Calculated properties

a search for surface states (r²SCAN) gives tin(IV) sulfate [P2₁/c] (face: (0 1 0), atoms: as cut) a computed energy range of the band gap covered by surface states of 2.43 eV, a computed extension of filled surface states into the gap from the valence band edge of 1.85 eV and a computed intrusion of empty surface bands into the bulk gap of 0.59 eV. r²SCAN+rVV10 predicts that Bi₂HgO₄ [C2/m] has a V/N of 18 Å³ per atom. HSE06 gives BiMn₃(IO₃)(SeO₃)₇ [P1] a V/N of 16 Å³ per atom. r²SCAN gives Y4Hg3F18 [I-43m] a magnetization M of 0.0 Bohr magnetons per atom. HSE06 predicts that Sr₇ZnMn₁₆F₄₈ [P3̄1m] has a V/N of 15 Å³ per atom. r²SCAN+rVV10 predicts that Sc4Cr5Re2O28 [P1] has a bulk modulus K of 16 GPa. r²SCAN gives the (001) surface of Na2AgAuO2 [Fmmm] a surface energy σ of 0.4 J m-2. r²SCAN+rVV10 predicts that Al₂BiSb [R3m] has a V/N of 30 Å³ per atom. r²SCAN gives Y₂Co₁₇ [P6₃/mmc] a highest magnetic moment on any atom of 1.93 μB, a spontaneous magnetization of 1.39 T, a magnitude of the spin polarisation of the Fermi-level density of states of 67 % and an energy of the lowest non-ferromagnetic order relative to the ferromagnetic state of 90 meV per magnetic atom. Experimentally, it has a saturation magnetisation of 1.26 T (hexagonal, 298 K). r²SCAN predicts that the (0001) surface plane of Ti₄Ta₂Ge₃C₄ [P6̄m2] has a work function φ of 5.6 eV. RPBE gives Nb₁₃Co₁₁Ge₁₂ [Pm] (compare: mixture) a RPBE equilibrium volume of 14.79 Å³ per atom, a RPBE formation energy of -0.395 eV atom⁻¹ and a highest RPBE on-site magnetic moment of 0.00 μB. r²SCAN+rVV10 gives PbCdBr4 [P212121] a calculated density of 5.54 g/cm^3, an energy above the convex hull of competing phases of 63 meV atom⁻¹ and an E_coh of 2.72 eV atom⁻¹. r²SCAN predicts that HfSn₃O₈ [Cmmm] has a bulk modulus K of 212 GPa. r²SCAN predicts that Lu₃ScO₆ [R3̄] has a V/N of 13 Å³ per atom. r²SCAN gives Zr3GeO7 [C2/c] a V/N of 13 Å³ per atom. G₀W₀@r²SCAN (with r²SCAN's spin-orbit coupling added) gives Be₂SbI [I4̄2d] a computed spin-orbit-corrected G0W0 minimum direct gap of 2.75 eV and a computed difference between the direct and fundamental band gaps (G0W0+SOC) of 0.09 eV. r²SCAN predicts that the (010) surface plane of Co₂NiGe₃ [Cmmm] has a surface energy σ of 1.4 J m-2. r²SCAN predicts that Na6Li16Au7 [Fm-3m] has an enthalpy of formation of -0.3 eV atom⁻¹. r²SCAN predicts that the (201) surface plane of HfMo₇ [C2/m] has a surface energy σ of 2.8 J m-2. r²SCAN gives marcasite FeS2 [Pnnm] a calculated density of 4.93 g/cm^3, an energy above the convex hull of competing phases of -91 meV atom⁻¹ and an E_coh of 4.03 eV atom⁻¹. As measured, it has a density of 4.89 g/cm³ (marcasite) and a cohesive energy of 3.92 eV per atom (marcasite). r²SCAN+rVV10 predicts that Li7CuGa8S16 [P-4] has a magnetization M of 0.0 Bohr magnetons per atom. r²SCAN+rVV10 predicts that Cs₂HgSiTe₄ [P2/c] has a mean surface energy of the equilibrium morphology of 0.19 J m-2, a percentage area of the main crystallographic form in the equilibrium habit of 38 %, an equilibrium morphology flatness of 1.29, an elongation of the equilibrium morphology of 2.03, a degree of sphericity of the equilibrium crystal habit of 0.82 and an E_f of a 5 nm nanoparticle of -0.599 eV atom⁻¹. r²SCAN predicts that the (021) surface plane of Ba₃Ca₂Ge₃ [Cmcm] has a work function φ of 2.3 eV. r²SCAN gives K₁₂Pd₃Pt(HSO₃)₄(SO₃)₄Cl₈ [P1] an enthalpy of formation of -1.6 eV atom⁻¹.